Computed values

Li3HgCd2Sb3 (space group I-4m2) by r²SCAN => net magnetic moment μ 0.00 μB per atom
Ga5SbP4 (space group Cm) by HSE => net magnetic moment μ 0.00 μB per atom
K2MnAsCl (space group P4/nmm) by r²SCAN+rVV10 => electron density-of-states effective mass 0.35 mₑ, effective electron mass m_n* in the direction of lowest mass 0.37 mₑ, electron effective mass in the heaviest direction 0.38 mₑ, vertical energy gap from the conduction band edge to the next band up 0.60 eV, m*_DOS,h 2.57 mₑ, hole effective mass in the lightest direction 0.53 mₑ
MgPd (space group P4/mmm) by r²SCAN => mass per unit volume 6.93 g cm⁻³, energy relative to the most stable decomposition products -79 meV per atom, atomization energy per atom 3.62 eV per atom, density of states at the Fermi level 0.33 per eV per atom
MgIn2SnP4 (space group I-4), gap: G0W0, wavelength: 589, thickness: 500 by an independent-particle absorption spectrum (r²SCAN+rVV10, shifted to G0W0's gap) => computed energy of the absorption threshold above the fundamental gap 0.05 eV, polarization-dependent absorption edge shift 0.06 eV
calcia, temperature: 300, bands: hse06, carriers: holes, doping: 19 by strained cells' levels (r²SCAN, without spin-orbit coupling) => valence-band deformation potential 3.0 eV
Y₄Ru₃Cl₂ (space group I4/mmm) by r²SCAN+rVV10 => largest atomic magnetic moment 0.34 μ_B, saturation magnetization 0.00 T, unsigned degree of spin polarisation at E_F 0.0 %, FM stabilisation energy against the most favourable competing order -5 meV per magnetic atom
cadmium monochloride (space group C2/m) by r²SCAN+rVV10 => static dielectric constant κ 11.3
NaCl-type thallous iodide by HSE => computed electronic band gap 2.59 eV [experiment: TlI (Cmcm): band gap 2.8 eV]
Li₃BiBr₆ (space group P31m) by r²SCAN => mass per unit volume 3.91 g cm⁻³, energy relative to the most stable decomposition products 38 meV per atom, atomization energy per atom 2.84 eV per atom
monoclinic yttrium oxyhydroxide by r²SCAN+D4 => computed electronic band gap 4.81 eV
SrPb2As2 (space group R-3m) by r²SCAN+rVV10 => frequency of the softest optical mode at the Brillouin-zone center 45 cm^-1, highest Γ-point phonon frequency without LO–TO splitting 181 cm^-1